GGA-PBE run on Al3Ga3AsP5 in Cm, monoclinic (remark: doubtful: it includes the strain energy of another functional's geometry) finished: ΔE_f = -0.50 eV atom⁻¹
r²SCAN run on Na3Y3Se5S in Cm, monoclinic finished: ΔE_f = -2.03 eV atom⁻¹
GGA-PBE run on wurtzite CdS in P63mc (remark: doubtful: it includes the strain energy of another functional's geometry) finished: ΔE_f = -0.62 eV atom⁻¹ [measured: formation enthalpy = -161.92 kJ/mol (298 K)]
LDA run on TiNbRu2 in P4/mmm (remark: doubtful: it includes the strain energy of another functional's geometry) finished: ΔE_f = -0.48 eV atom⁻¹